Computed values

At the LAK on r2SCAN geometries level, a Ga atom (bonded to 4 O; 2.88 Å from the defect) at interstitial H (charge -1; as a hydroxyl; nearest metals Zn at 2.4 Å, Ga at 2.6 Å, In at 2.6 Å, In at 2.7 Å and Ga at 2.9 Å) in amorphous InGaZnO4 of low density (5.24 g/cm³) (remark: such values missed their lab check; a learned potential made the glass; metals trap two of the electrons, and in HSE06 such forms are almost never as stable as charge +1; the sign means little, as η is near 1) shows a ⁷¹Ga quadrupole coupling C_Q (eQV_zz/h) of 12.4 MHz.